Simulation summary

Task: estimate the PBEsol+DMFT result for neutral Mo_Pt in PtCrMo2N (space group P4/mmm, no. 123) (calculated in a cell of 30 atoms).
Answer: largest lasting moment of a d shell in the paramagnet 2.177 μB and largest instantaneous moment of a d shell 2.863 μB

Q: What does PBEsol+DMFT give for BaSrTaNbO6 (space group F-43m)?
A: The largest lasting moment of a d shell in the paramagnet is 0.358 μB, the largest instantaneous moment of a d shell is 1.575 μB and the mass enhancement of the quasiparticles is 1.265.